Simulation summary

r²SCAN+rVV10 gives an F atom (in a molecule with no bond to the surface; bonded to H; donating an H bond to O) of intact adsorbed HF on bare amorphous InGaZnO4 (coverage 0.86 per nm²) (remark: one small patch, and a learned potential made the glass; at best metastable, as a reacted form is lower) a r(F-H) of 1.07 Å, a H···A contact length of the donated hydrogen bond (A = O) of 1.31 Å and a height above the topmost non-hydrogen atom of the adsorbate-free surface of -1.8 Å.

r²SCAN+rVV10 gives an F atom (in HF, which has no bond to the surface; bonded to H; donating an H bond to O) of reacted SF4 (split into F2OS (with O from the slab, with no bond to the surface), HF (with H from the slab, with no bond to the surface) and F (on Al)) on a-Al2O3 (7.2 OH/nm²) (areal coverage of 0.90 per square nanometer) (remark: one small patch, and a learned potential made the glass; the surface is metastable, as it has a lower form; other products may be lower) a r(F-H) of 0.97 Å, a H···A contact length of the donated hydrogen bond (A = O) of 1.53 Å and a height above the topmost non-hydrogen atom of the adsorbate-free surface of -0.1 Å.

r²SCAN+rVV10 predicts that an F atom (in HF, which has no bond to the surface; bonded to H; accepting an H bond from O, donating an H bond to O) of reacted F2 (split into F (on Si) and HF (with H from the slab, with no bond to the surface)) on 4H-SiC(0001) surface whose top silicon atoms each carry one chemisorbed OH (areal coverage of 1.02 per square nanometer) (remark: an idealized termination; other products may be lower) has a r(F-H) of 0.97 Å, a length of the hydrogen bond accepted from oxygen, measured between H and the acceptor of 1.64 Å, a H···A contact length of the donated hydrogen bond (A = O) of 1.49 Å and a height above the topmost non-hydrogen atom of the adsorbate-free surface of 1.8 Å.

r²SCAN+rVV10 gives an F atom (bonded to H, and to Ru of the surface; donating an H bond to O) of intact adsorbed HF on O(2×2)/Ru(0001) surface with hcp-site O at 1/4 ML coverage (areal coverage of 0.99 per square nanometer) a r(F-H) of 0.95 Å, a r(F_ads–Ru_surf) of 2.40 Å, a H···A contact length of the donated hydrogen bond (A = O) of 1.83 Å and a height above the topmost non-hydrogen atom of the adsorbate-free surface of 1.1 Å.